Simulation summary

At the r²SCAN level, slip by 1/6[11-2] on (111) in Ru (space group Fm-3m) (beside an intrinsic fault, as in twinning) (remark: not checked against measurements) shows a unstable stacking fault energy (also relaxed sideways, relative to the perfect crystal) of 187 mJ/m² and a fraction of the full slip at which the generalized stacking fault energy peaks, also relaxed laterally of 0.53.
According to LDA on r²SCAN geometries, slip by 1/2[1-10] on (110) in MgO (space group Fm-3m) (under 3% compressive strain along the plane's normal, counting the work against that constant stress) (remark: not checked against measurements) has an unstable stacking fault energy γ_usf with relaxation only normal to the slip plane of 1559 mJ/m².
According to PBEsol on r²SCAN geometries, slip by 1/3[1-100] on the (0001) plane in silicon carbide (space group P63mc) (6H, glide-set plane, in-plane biaxial tension, ε = +2%) (remark: not checked against measurements) has an unstable stacking fault energy γ_usf with relaxation only normal to the slip plane of 2668 mJ/m² and a GSFE at full slip (normal relaxation only) of 2.7 mJ/m².
According to HSE06 on r²SCAN geometries, slip by 1/2[1-10] on the (111) plane in boron arsenide (space group F-43m) (shuffle set, normal strain of −3% (negative = compressive), energies as enthalpies at that constant normal stress) (remark: not checked against measurements) has a γus (normal and lateral relaxation) of 3349 mJ/m².
At the r²SCAN level, slip by 1/3[-12-10] on the (10-11) plane in zirconium (space group P63/mmc) (remark: not checked against measurements) shows a γus (normal and lateral relaxation) of 670 mJ/m² and a fraction of the full slip at which the generalized stacking fault energy peaks, also relaxed laterally of 0.5.
At the HSE06 on r²SCAN geometries level, slip by 1/3[-12-10] on the (10-10) plane in cadmium selenide (space group P63mc) (cut through the narrow interlayer gap, 1.25 Å wide) (remark: not checked against measurements) shows a γus (normal and lateral relaxation) of 779 mJ/m².
According to LDA on r²SCAN geometries, slip by 1/2[1-11] on the (110) plane in molybdenum (space group Im-3m) (remark: not checked against measurements) has an unstable stacking fault energy γ_usf with relaxation only normal to the slip plane of 1493 mJ/m².
According to LDA on r²SCAN geometries, slip along [001] on the (110) plane of iron monoaluminide (space group Pm-3m) (remark: not checked against measurements) has an unstable stacking fault energy γ_usf with relaxation only normal to the slip plane of 1638 mJ/m².
At the RPBE on r²SCAN geometries level, slip by 1/3[1-100] on (0001) in Re (space group P63/mmc) (under 3% tensile strain along the plane's normal, counting the work against that constant stress) (remark: not checked against measurements; the crystal is soft or unstable, so it depends on the cell's height) shows an unstable stacking fault energy γ_usf with relaxation only normal to the slip plane of 535 mJ/m² and a GSFE at full slip (normal relaxation only) of 172 mJ/m².
At the PBEsol on r²SCAN geometries level, slip by 1/6[11-2] on the (111) plane in palladium (space group Fm-3m) (on the plane adjacent to an intrinsic stacking fault (twinning path)) (remark: not checked against measurements) shows an unstable stacking energy measured from the perfect lattice, with relaxation only perpendicular to the slip plane of 325 mJ/m² and a generalized stacking fault energy (GSFE) at the end of the slip path, referenced to the perfect crystal, relaxed only normal to the fault plane of 161 mJ/m².
At the LDA on r²SCAN geometries level, slip by 1/3[-12-10] on the (10-11) plane in scandium (space group P63/mmc) (remark: not checked against measurements) shows a γus (normal and lateral relaxation) of 530 mJ/m².
At the HSE06 on r²SCAN geometries level, slip by 1/2[1-10] on the (111) plane in gallium antimonide (space group F-43m) (shuffle plane, p-type with a carrier density of 2×10²⁰ cm⁻³) (remark: not checked against measurements; the cell has little or no gap) shows an unstable stacking fault energy γ_usf with relaxation only normal to the slip plane of 1080 mJ/m².